Computed values

According to r²SCAN ΔSCF on HSE06 geometries, an O atom (bonded to 1 H at 1.05 Å, 1 Ga at 1.87 Å and 1 In at 2.14 Å; bonded to the added H; 5.9 Å into the amorphous In3GaZn2O8 from the interface) at interstitial H (charge +1; 6.2 Å into the amorphous In3GaZn2O8 from the interface) in a stack of bilayer of a-HfO2 on top of a-In3GaZn2O8 (remark: atoms' shifts narrowly missed their lab check; one small model of the interface) has an O 1s XPS peak shift toward higher binding energy from the average position inside the amorphous In3GaZn2O8 before the defect is introduced of 1.35 eV.
At the PBE0-D3(BJ) on r²SCAN+rVV10 geometries level, one triplet O2 molecule in glassy Ga2O3 (lowest-energy solute site in one amorphous cell, centred 2.08 Å from the nearest atom of the solute-free host, minimum solute–host separation r(O–O) = 2.57 Å) (remark: not checked against measurements; a learned potential made the glass; the search can miss sites where the gas takes an electron or reacts) shows an energy of solution from the gas phase (negative if energetically favourable) of 0.79 eV.